First-principles data

Task: estimate the PET-OMat-S (machine-learned potential) result for Fe3Co2Mn [P-3m1] (+0.5% biaxial strain in the (0001) plane).
Answer: energy relative to the unstrained cell 0.676 meV/atom and mean in-plane stress, positive in tension 1.979 GPa

Q: What does GGA-PBE give for CrNbCN [P4/mmm] (on the lattice of TiNbCN)?
A: The density of states within about 0.2 eV of the Fermi level is 0.371 states/eV per atom, the mean Fermi velocity is 5.163 10⁵ m/s, the spin polarisation near the Fermi level is 3.68 %, the largest spin moment on one atom is 2.308 μB, the Drude plasma energy (mean over directions) is 5.411 eV and the Drude plasma energy (in the basal plane) is 5.449 eV.

Q: What does r²SCAN give for lanthanum lead hafnium oxide (La2PbHfO6) [R-3, rhombohedral]?
A: The hole mass (harmonic mean over directions) is 0.969 m_e.

Task: estimate the rev-vdW-DF2 result for W2SeTe3 [P3m1] (-0.8% biaxial strain in the (0001) plane).
Answer: lattice constant a 3.458 Å, lattice constant c 13.92 Å, density 9.559 g/cm³, mean distance to the nearest neighbour 2.677 Å, shortest distance from Se to its first shell of neighbours 2.567 Å and longest distance from Se to its first shell of neighbours 2.567 Å

Task: estimate the PET-OMat-S (machine-learned potential) result for the Ni-Fe compound NiFe [Pm-3m, cubic] (remark: doubtful: the cell is unstable against strain in DFT).
Answer: elastic constant C11 21.85 GPa, elastic constant C12 187.1 GPa and elastic constant C44 94.77 GPa

Task: estimate the MACE-MPA-0 (machine-learned potential) result for scandium tantalum oxide (Sc3TaO7) [C2221, orthorhombic] (+1% biaxial strain in the (001) plane).
Answer: volume 12 Å³ per atom

Task: estimate the PET-OMat-S+D3(BJ) (machine-learned potential) result for yttrium indium nitride (Y2InN3) [P-3m1, trigonal].
Answer: elastic constant C44 85.30 GPa, Poisson's ratio (Hill average) 0.258, longitudinal speed of sound in a polycrystal 6.573 km/s, transverse speed of sound in a polycrystal 3.754 km/s and elastic Debye temperature 517.9 K

Q: What does PET-OMAD-S (machine-learned potential) give for the Au-Pd-In compound AuPdIn [F-43m, cubic]?
A: The formation energy is -0.1 eV per atom.